We ran r2SCAN+rVV10 on the etch step (*O)3SiF + HF(g) → (*O)2SiF2 + *OH (HF breaking the Si-O back bond, with a neighbouring group of the surface as the proton's relay) on SiO₂ (amorphous, free surface OH: 1.4 nm⁻²) (cleavage of the 1.63 Å bond of the Si initially coordinated by F at 1.58 Å and O at 1.63, 1.63 and 1.65 Å, cell area 1.45 nm²) (remark: one patch of a glass that a learned potential made; one site of one small amorphous model; the surface is metastable, as it has a lower form) and found that its highest occupied orbital energy of the initial slab on the absolute vacuum scale is -8.04 eV and its LUMO level of the slab before the etch step (E_vac = 0) is -2.21 eV.